DFT results

LDA predicts that monoclinic HfTaNbC₂ (C2) (remark: doubtful: it includes the strain energy of another functional's geometry) has a ΔH_mix relative to HfNb₂C₂ (Immm) and HfTa₂C₂ (Immm) of -0.789 meV per atom.